[DFT (PBEsol)] Al5As3Se3 [Pmm2, orthorhombic]: CBM effective mass = 0.30 m_0
[DFT (PBEsol)] BaNi [P6_3/mmc, hexagonal], lattice parameters set to BaPt values: lowest zone-center optical phonon frequency (negative if imaginary) = -39.01 cm-1
[PBE0] Cd2Mg4S5Se [R3m, rhombohedral]: cell volume per atom = 24.2 Å3/atom
[DFT (PBEsol)] CuFe2Pd4Pt [Cmmm, orthorhombic], under 8 GPa: lowest zone-center optical phonon frequency (negative if imaginary) = 61.65 cm-1
[DFT (PBEsol)] Al2Co5 [R-3m, rhombohedral]: lowest zone-center optical phonon frequency (negative if imaginary) = 143.6 cm-1
[AM05] GeIn2N4Zn [I-42m, tetragonal]: calculated energy band gap = 0.46 eV
[PET-OMAD-S (machine-learned potential)] AuGe4Ni4PdRh2 [I4mm, tetragonal] (remark: without LO-TO splitting): top zone-centre optical mode = 316 cm-1
[hybrid DFT (HSE06)] SiTa2 [I4/mcm, tetragonal], (110) biaxial strain, ε = +2.4%: calculated energy band gap = 0.00 eV [observed: unstrained SiTa2 (I4/mcm): band gap = 0 eV (metallic, no gap)]